InGaZnO4 (amorphous, low density, 5.53 g/cm³), O atom (bonded to 1 In and 2 Ga; 2.64 Å from the defect) at an O vacancy holding one H (charge +1; as H on metal; the missing O was bonded to 2 In and 1 Ga; nearest metals Ga at 2.0 Å, In at 2.1 Å, In at 2.7 Å, Ga at 3.0 Å and Zn at 3.3 Å) by LAK on r2SCAN geometries (remark: such values missed their lab check; a learned potential made the glass) => quadrupole coupling C_Q of ¹⁷O 4.67 MHz